Calculated properties

| compound | space group | functional | remark | formation energy [eV per atom] |
|---|---|---|---|---|
| WNi$_5$PtCu$_5$ | Cm, No. 8 | PBEsol | - | -0.04 |
| BaCF | C2/m | PBEsol | - | -1.89 |
| IrCo$_7$Ni$_2$ | C2/m, No. 12 | MACE-MPA-0 (machine-learned potential) | - | 0.04 |
| ordered Cs$_{0.5}$Rb$_{0.5}$SbS$_2$ | C2, No. 5 | optPBE-vdW | doubtful: it includes the strain energy of another functional's geometry | -0.87 |